gallium monophosphide in #216, substitutional S solute on the P site at a coherent (111) twin boundary, rotational twin, q = +1, referenced to the corresponding bulk site on the polar fault's low-energy side; r²SCAN (VASP) (remark: not checked against measurements; uncertain by about 0.005 eV from the potential step across the fault); E_seg (hexagonal stacking, 1.2 Å from the fault midplane toward the cation face) -0.020 eV; relative energy of the site in a cubic-stacked layer 2.0 Å from the fault centre towards the anion-terminated face 0.001 eV; E_seg (cubic stacking, 4.3 Å from the fault midplane toward the cation face) 0.005 eV; relative energy of the site in a cubic-stacked layer 5.1 Å from the fault centre towards the anion-terminated face -0.001 eV; E_seg (cubic stacking, 7.5 Å from the fault midplane toward the cation face) 0.002 eV
carborundum in #186, gallium substituting for silicon at a double Shockley-type stacking fault on (0001), (6,2) in Zhdanov notation,, polytype 4H, Zhdanov indices listed towards the silicon face, defect charge -1, with respect to its bulk h site on whichever side of the polar fault is lower in energy; r²SCAN (VASP) (remark: not checked against measurements; uncertain by about 0.01 eV from the potential step across the fault); relative energy of the site in a cubic-stacked layer 0.9 Å from the fault centre towards the anion-terminated face 0.213 eV; E_seg (cubic stacking, 1.6 Å from the fault midplane toward the cation face) 0.147 eV; relative energy of the site in a cubic-stacked layer 3.5 Å from the fault centre towards the anion-terminated face 0.276 eV; E_seg (cubic stacking, 4.1 Å from the fault midplane toward the cation face) 0.079 eV; E_seg (cubic stacking, 14.2 Å from the fault midplane toward the cation face) 0.055 eV